First-principles data

Within optB88-vdW//r²SCAN+rVV10, the reaction HfCl4 → HfCl3* + Cl* at a full inhibitor layer of pyridine (bound by pyridine → C5H4N* + ½ H2; 4.2 per nm²), less one molecule per cell, on pristine Pt(111) (A = 1.67 nm² per cell) (remark: not checked against measurements; the inhibitors move aside, over an unknown barrier; the top may be a constrained point on the way into the layer) is found to have an apparent barrier (transition state vs. separated reactants) of -0.45 eV and a change in transition-state energy due to the inhibitor (inhibited − uninhibited, most favorable site on each) of 0.77 eV. The reaction MoCl5 → MoCl4* + Cl* at a full inhibitor layer of ethanol (bound by EtOH → C2H5O* + H*; 5.1 per nm²), less one molecule per cell, on bare C54 TiSi<sub>2</sub>(001) surface (lateral cell area 1.57 nm², under 10 Pa of gas) was studied in transition-state theory on r²SCAN+rVV10 (remark: not checked against measurements; from a constrained structure, not a true saddle; the inhibitors move aside, over an unknown barrier; the slab has a lower form; the top may be a constrained point on the way into the layer; with estimated vibrations), where its Arrhenius activation energy referenced to the adsorbed state at 400 °C equals 1.40 eV, its log10 of the pre-exponential factor for the reaction from the adsorbed state in s⁻¹ at 400 °C equals 13.6, its base-10 logarithm of the unimolecular rate constant from the adsorbed state in s⁻¹ at 400 °C equals 3.1, its log10(k_−1/s⁻¹) for the reverse step at 400 °C equals -1.7 and its log10 of the reactive sticking probability at 400 °C equals 0.0. Within transition-state theory on rev-vdW-DF2//r²SCAN+rVV10, the reaction [C2H5O]* + MoF6 → F* + [C2H5O]MoF5 at a full inhibitor layer of ethanol (bound by EtOH → C2H5O* + ½ H2; 6.7 per nm²) on pristine W(110) (lateral cell area 1.48 nm², under 10 Pa of gas) (remark: not checked against measurements; from a constrained structure, not a true saddle; the adsorbed precursor is ionized, so this holds only at about one per cell; the top may be a constrained point on the way into the layer; with estimated vibrations) is found to have a base-10 logarithm of the unimolecular rate constant from the adsorbed state in s⁻¹ at 400 °C of -0.4. H2 adsorbed on Si(100)-(2×1), with one H on each dimer atom, carrying the product of RuO4 → RuO3* + O* (with further changes of bonds, opening one of the surface's Si-Si bonds, with one of its O inserted into a bond of the surface) (1.18 nm² cell) was studied in optB88-vdW//r²SCAN+rVV10 (remark: not checked against measurements; the precursor's own reaction is doubtful; the reference surface relaxed to a lower form), where its E<sub>ads</sub> of the molecule (negative = bound) equals -0.09 eV. Bis(ethylbenzene)molybdenum adsorbed on W native oxide, modeled as a-WO<sub>3</sub> with 4.1 OH/nm² (A = 1.46 nm² per cell) was studied in transition-state theory on HSE06-D3(BJ)//r²SCAN+rVV10 (remark: not checked against measurements; an electron probably moves on adsorption; its electronic state is in doubt; one patch of a glass that a learned potential made; the adsorbed molecule is an ion), where its Arrhenius E<sub>a</sub> for molecular desorption at 250 °C equals 1.37 eV, its common logarithm of k<sub>des</sub> in s⁻¹ for the molecularly adsorbed species leaving intact at 150 °C equals 1.9, its common logarithm of k<sub>des</sub> in s⁻¹ for the molecularly adsorbed species leaving intact at 250 °C equals 5.0, its common logarithm of k<sub>des</sub> in s⁻¹ for the molecularly adsorbed species leaving intact at 350 °C equals 7.2 and its common logarithm of k<sub>des</sub> in s⁻¹ for the molecularly adsorbed species leaving intact at 450 °C equals 8.7. (1-ethyl-1,4-cyclohexadiene)(ethylbenzene)ruthenium adsorbed on a full inhibitor layer of pyridine (bound by pyridine → C5H4N* + ½ H2; 4.7 per nm²) on bare Cu(111) (1.48 nm² cell) was studied in rev-vdW-DF2//r²SCAN+rVV10 (remark: not checked against measurements), where its E<sub>ads</sub> of the molecule (negative = bound) equals -0.60 eV. Within optB88-vdW//r²SCAN+rVV10, tricarbonyl(cycloheptatriene)molybdenum adsorbed on a full inhibitor layer of pyridine (bound by pyridine → C5H4N* + ½ H2; 4.5 per nm²) on pristine (100) surface of TiN (A = 1.78 nm² per cell) (remark: not checked against measurements; its electronic state is in doubt) is found to have an E<sub>ads</sub> of the molecule (negative = bound) of -0.73 eV. The reaction O-H* + Mo(MeCp)(CO)2(NO) → O-Mo(CO)2(NO)* + MeCpH (Mo(MeCp)(CO)2(NO) = dicarbonyl(methylcyclopentadienyl)(nitrosyl)molybdenum) at a full inhibitor layer of acetic acid (bound by AcOH + OH* → C2H3O2* + H2O; 3.4 per nm²), less one molecule per cell, on amorphous SiO<sub>2</sub> surface with an OH density of 4.1 nm⁻² (lateral cell area 1.45 nm², under 10 Pa of gas) was studied in transition-state theory on optB88-vdW//r²SCAN+rVV10 (remark: not checked against measurements; a higher saddle may lie on the way; an unconfirmed saddle; one patch of a glass that a learned potential made; the slab has a lower form; with estimated vibrations), where its base-10 logarithm of the unimolecular rate constant from the adsorbed state in s⁻¹ at 250 °C equals -2.2. The reaction HfCl4 → HfCl3* + Cl* at a full inhibitor layer of aniline (bound by aniline → C6H6N* + ½ H2; 3.9 per nm²), less one molecule per cell, on bare cubic TaN(100), distorted (A = 1.54 nm² per cell) was studied in rev-vdW-DF2//r²SCAN+rVV10 (remark: not checked against measurements; its electronic state is in doubt; the ideal slab's distortion is peculiar to this cell), where its apparent barrier (transition state vs. separated reactants) equals -1.72 eV, its ΔE‡ (from the adsorbed state) equals 0.85 eV and its ΔE, separated reactants → adsorbed products equals -2.60 eV. HfCl4 adsorbed on a full inhibitor layer of butyltrihydroxysilane (bound by Si(nBu)(OH)3 + OH* → SiC4H11O3* + H2O; 4.2 per nm²) on amorphous HfO<sub>2</sub> surface with an OH density of 6.7 nm⁻² (A = 1.19 nm² per cell) was studied in rev-vdW-DF2//r²SCAN+rVV10 (remark: not checked against measurements; includes a rearrangement of the surface; one patch of a glass that a learned potential made; the reference layer relaxed to a lower form), where its E<sub>ads</sub> of the molecule (negative = bound) equals -0.45 eV. Within transition-state theory on rev-vdW-DF2//r²SCAN+rVV10, bis(N,N'-diisopropylacetamidinato)cobalt adsorbed on pristine Ru(0001) (lateral cell area 1.57 nm², under 10 Pa of gas) (remark: this method missed its lab check on desorption; the adsorbed molecule has a nearly broken bond) is found to have a log10 θ<sub>mol</sub>,eq (fractional, non-reactive) at 250 °C of 0.0. Within r²SCAN+rVV10, the reaction Ru(C5H5)* + H2 → RuH(C5H5)* + H* (with that H on an atom that held the fragment) on amorphous Ta<sub>2</sub>O<sub>5</sub> with 4.7 OH/nm² after ruthenocene reacts as O-H* + RuCp2 → O-Ru(C<sub>5</sub>H<sub>5</sub>)* + CpH (A = 1.27 nm² per cell) (remark: not checked against measurements; one patch of a glass that a learned potential made; the slab has a lower form) is found to have an apparent barrier (transition state vs. separated reactants) of 0.73 eV and a ΔE, separated reactants → adsorbed products of -0.08 eV.